monoclinic FeV₂S₆ (space group C2/m, no. 12), under uniaxial strain of +2% in the [010] direction, other dimensions fixed by optPBE-vdW -> calculated E_g 0.0 eV
tetragonal Ag₈Co (space group I4/mmm, no. 139) by PBEsol+DMFT (remark: not the ground state) -> calculated E_g 0.0 eV
Hf2WAl2Ga (space group C2/m) by PBEsol+SOC -> calculated E_g 0.0 eV
triclinic C₁₆H₁₀ZnN₄O₂ (space group P-1, no. 2), at a pressure of 2 GPa by HSE06+D3(BJ) -> calculated E_g 3.3 eV
monoclinic MgCN₂ (space group C2/m, no. 12) by HSE06 -> calculated E_g 5.0 eV
rhombohedral TiSn₃S₈ (space group R-3m, no. 166), -2% isotropic strain within the (11-20) plane by PBEsol0 -> calculated E_g 1.9 eV
Hf2Sn (space group I4/mmm) by MN15-L -> calculated E_g 0.0 eV
Co4NiVS8 (space group R3m), +3% biaxial strain in the (0001) plane by HSE06 (remark: doubtful: the step to a band edge, which was taken from another method's bands, may not hold here) -> calculated E_g 0.4 eV
Zr8V3CrIr4 (space group Pm-3m) by r²SCAN -> calculated E_g 0.0 eV
trigonal AuNi₂InSn₄ (space group P-3m1, no. 164), +0.5% isotropic strain within the (11-20) plane by HSE12 -> calculated E_g 0.0 eV
tetragonal Fe₂PtAl₃ (space group P4/mmm, no. 123), +2% axial strain in the [100] direction by r²SCAN -> calculated E_g 0.0 eV
orthorhombic RhNiAgAl₃ (space group Amm2, no. 38) by r²SCAN -> calculated E_g 0.0 eV
C12H12S4 (space group P21/c) by TASK -> calculated E_g 2.0 eV
monoclinic C₆H₆S₆ (space group P2₁/c, no. 14), at a pressure of 1.5 GPa by HSE06+D3 -> calculated E_g 3.4 eV
MgSn2O3 (space group C2/m), -2% biaxial strain in the (001) plane by DSH -> calculated E_g 2.5 eV
monoclinic Y₆ScGaN₈ (space group P2/m, no. 10) by HSE06 -> calculated E_g 1.3 eV
orthorhombic B₁₀N₈AsP (space group C222, no. 21) by HSE06 -> calculated E_g 1.1 eV
TiNbRu2Co2 (space group Imm2) by HSE12s -> calculated E_g 0.0 eV
Ca4PdCuZn2 (space group P-6m2) by r²SCAN+D3(BJ) -> calculated E_g 0.0 eV
orthorhombic Ge₂Si₁₁C (space group Imm2, no. 44), +1.6% isotropic strain within the (100) plane by r²SCAN -> calculated E_g 0.0 eV
cubic Ba₄Al₆O₁₂Te (space group I-43m, no. 217) by HSE06 -> calculated E_g 3.7 eV
rhombohedral CaBi₂NbO₆ (space group R3, no. 146) by r²SCAN -> calculated E_g 0.0 eV
orthorhombic AgSnTlS₃ (space group Cmcm, no. 63) by r²SCAN -> calculated E_g 0.6 eV
orthorhombic PdFeOTe (space group Pmmn, no. 59), magnetic ordering: 90° spiral by HSE06 -> calculated E_g 0.0 eV
tetragonal CoCuAuNi₂ (space group P4mm, no. 99), +1.6% biaxial strain parallel to (001), zero out-of-plane strain by HSE06 (remark: doubtful: the cell isn't fully relaxed) -> calculated E_g 0.0 eV
monoclinic Co₂Nb₃Ge₄ (space group C2/m, no. 12) by HSE06 -> calculated E_g 0.0 eV
monoclinic Zr₂NiGeSi (space group C2/m, no. 12), -2.4% isotropic strain within the (001) plane by HISS -> calculated E_g 0.0 eV
trigonal Sn₅Pb₄Si₃ (space group P3m1, no. 156), +3% isotropic strain within the (11-20) plane by HSE06 -> calculated E_g 0.0 eV
orthorhombic AgSn₂Se₃ (space group Immm, no. 71) by r²SCAN -> calculated E_g 0.0 eV
rhombohedral CH₆F₆N₃As (space group R-3m, no. 166), at a pressure of 1.5 GPa by B3LYP -> calculated E_g 5.2 eV
monoclinic SnPtSe₄ (space group C2/m, no. 12) by CAM-B3LYP -> calculated E_g 3.4 eV
FeCo3Si2 (space group Cm), Cm order with 53% unlike pairs by HSE06 -> calculated E_g 0.0 eV